r2SCAN meta-GGA gives a Zn atom (bonded to 4 O; 3.05 Å from the defect) at interstitial H (charge -1; as a hydroxyl; nearest metals Zn at 2.5 Å, In at 2.6 Å, Zn at 2.6 Å, In at 3.0 Å and Zn at 3.0 Å) in amorphous InGaZnO₄ with a low mass density of 4.75 g cm⁻³ (remark: not checked against measurements; a learned potential made the glass; it may ionize in a larger cell; metals trap two of the electrons, and in HSE06 such forms are almost never as stable as charge +1; without the cell's charged background, about 0.2 eV higher per unit of positive charge; with the core hole its sign may differ) an initial-state Zn 1s binding-energy shift (relative to its element's mean in the defect-free film) of 0.27 eV and an initial-state Zn 1s binding-energy shift (relative to the same atom without the defect) of 0.47 eV.
HSE06 (relaxed in HSE06) predicts that one added water molecule (whole or as two hydroxyls) in amorphous Ga-Zn oxide (Ga:Zn = 1:5) (at a site beside a void where it rests at charge 0 as two hydroxyls, with O bonded to Ga at 1.83 Å, Zn at 1.89 Å, and O bonded to Zn at 1.97 Å, Zn at 2.07 Å) (remark: a learned potential made the glass; not checked against measurements, and a related check on crystals missed; one site in one model; includes a lasting rearrangement of the glass) has an energy as two hydroxyls less that as the whole molecule of -0.05 eV.
scalar-relativistic MP2 gives the neon–potassium neutral-atom pair in isolation (head-on impact, CM-frame energies, lowest electronic state obtained) (remark: not checked against measurements) a distance of closest approach (at 1000 eV) of 0.3843 Å and a distance of closest approach (at 3000 eV) of 0.234 Å.
HSE06 hybrid DFT gives an added F atom (bonded to 1 Si at 1.60 Å; 1.4 Å into the amorphous SiO2 from the interface) at a regular Si-Si bond with added F (charge +1; 0.6 Å into the Si from the interface) in a stack of model 3 of the SiO₂/Si(001) interface (remark: one small model of the interface; the passivant doesn't stay bonded at the defect; the named bond stays whole, and another breaks) an intrinsic-atomic-orbital (IAO) charge of F (ground state) of -0.54 e.